First-principles data

## ordered Mg0.4Cd0.6S0.2Se0.8 (space group R3m), (0001) biaxial strain, ε = -0.75%
r2SCAN results
remark: without LO-TO splitting
highest zone-center phonon frequency: 333 cm⁻¹

## Zn2Sn2SSe2Te (space group Pmm2)
r2SCAN results
remark: without LO-TO splitting
highest zone-center phonon frequency: 209 cm⁻¹

## WMoIrCu (space group Pmmm)
SevenNet-l3i5 (machine-learned potential) results
remark: without LO-TO splitting
highest zone-center phonon frequency: 198 cm⁻¹

## TaZr3C2N2 (space group Cmmm)
PBEsol results
remark: without LO-TO splitting
highest zone-center phonon frequency: 643 cm⁻¹

## Pb2CdSnSe4 (space group R3m), +0.8% [0001] uniaxial strain
HSE06 results
remark: without LO-TO splitting
highest zone-center phonon frequency: 161 cm⁻¹

## ScGaAlN3 (space group I4mm), at 2.5 GPa
r2SCAN results
remark: without LO-TO splitting
highest zone-center phonon frequency: 751 cm⁻¹

## EuZnSi (space group P63/mmc)
r2SCAN results
remark: without LO-TO splitting
highest zone-center phonon frequency: 316 cm⁻¹

## Co2NiSi3P6 (space group C2)
PBEsol results
remark: without LO-TO splitting
highest zone-center phonon frequency: 521 cm⁻¹